{"formula": "Si(100)-(2×1), with one F on each dimer atom", "case": "etch step (*Si)2(*SiF)SnF + F2(g) → (*Si)2SnF2 + *SiF2 (F2 breaking the Sn-Si dimer bond; Sn in place of the reacting Si atom), 1.18 nm² cell", "xc": "r2SCAN+rVV10", "zero-point energy correction to the reaction energy relative to the separated reactants [eV]": 0.07}